Computed values

Al1 Mg3 Pd4 (space group Im3̄m, cubic) | optB88-vdW (remark: doubtful: it includes the strain energy of another functional's geometry) | energy of mixing ΔE_mix (reference states: PdAl and PdMg, both in space group Pm3̄m) -17.30 meV per atom
Mo1 Ta5 (space group P3̄m1, trigonal), W_Mo center, 1 out of 6 | DFT (PBEsol) | substitution energy E_sub 0.14 eV
L10 NbIr, (101) surface, 6.9 Å thick | rVV10 (remark: doubtful: the cells may differ in a second way, such as a distortion that only some of them made, so their differences needn't come from the stated change) | density of states within about 0.2 eV of the Fermi energy 1.063 states/eV per atom
high quartz (SiO₂) | DFT (r2SCAN) | formation energy from the elements -3.05 eV atom⁻¹ [observed: SiO2 (alpha, P3121): formation enthalpy = -910.94 kJ/mol (298 K)]
Pt1 S6 Sn1 Ti1 (space group Cm, monoclinic), sheet, 2-layer-thick film | OFR2 (remark: doubtful) | IP 6.07 eV
C2 Ga1 Mg1 V4 (space group P6̄m2, hexagonal), neutral Ga_Mg center, 32-atom host supercell, chemical potentials taken from the elemental phases | r2SCAN+SOC | ΔEf -1.24 eV
Al1 Co1 La1 (space group Pbcm, orthorhombic), Ir_Co center, 1 out of 8 | DFT (r2SCAN) | lattice parameter a 5.700 Å | b lattice parameter 7.721 Å | unit cell dimension c 5.456 Å | avg. dopant–NN distance (11 neighbors) 2.925 Å | ΔV/V (per-atom volumes) 1.192 %
Al1 Cu1 Se2 (space group R3m, rhombohedral), (112̄0) surface, 7.9 Å thick | hybrid DFT (HSE06) (remark: doubtful: it includes the strain energy of another functional's geometry) | specific surface energy 0.22 J m-2
delafossite ScAgO2 (space group R-3m), (11-20) surface, 6.4 Å film | MGGAC | conduction band minimum below the vacuum level 2.42 eV
O3 Sn1 Sr1 (space group Cmcm, orthorhombic), (110) surface, 9.2 Å thick | hybrid DFT (HSE06) | computed energy gap 3.37 eV [observed: bulk O3 Sn1 Sr1 (orthorhombic perovskite, Pnma): band gap = 4.27 eV (indirect)]
Cu1 Gd1 O2 (space group P6₃/mmc, hexagonal), In_Gd center, 1 out of 8 | DFT (PBEsol) | lattice parameter a 3.562 Å | unit cell dimension c 11.26 Å | avg. dopant–NN distance (6 neighbors) 2.222 Å | ΔV/V (per-atom volumes) -1.394 %
C4 Ti1 V1 Zr2 (space group R3m, rhombohedral), (112̄0) surface, 6.3 Å thick | hybrid DFT (HSE06) (remark: doubtful: it includes the strain energy of another functional's geometry) | specific surface energy 3.07 J m-2
Al1 Ca1 Mg1 (space group C2/m, monoclinic), neutral Mg_Al center, 36-atom supercell | DFT (r2SCAN) | density of states within about 0.4 eV of the Fermi energy 0.524 states/eV per atom
Cd1 Hg4 S2 Se3 (space group I4̄m2, tetragonal) | DFT (PBEsol) (remark: doubtful: it relaxed to a cell whose proportions differ from the given one's by over 8%) | computed energy gap 0.00 eV
O4 Sn1 Sr2 (space group P4₂/ncm, tetragonal), W_Sn center, 1 out of 4 | r2SCAN+rVV10 | net magnetic moment of the simulation cell (spin only) 2 Bohr magnetons | maximum spin magnetic moment on a single atom 1.010 Bohr magnetons
Hf1 Ir1 Nb2 O8 (space group Cmmm, orthorhombic), neutral Oᵢ center, 24-atom supercell | DFT (r2SCAN) | largest host-atom relaxation distance 1.144 Å